We ran LDA on Si4GeC3 (space group P-43m) and found that its excess enthalpy over a mechanical mixture of F-43m SiGe and F-43m SiC is 397.6 meV/atom.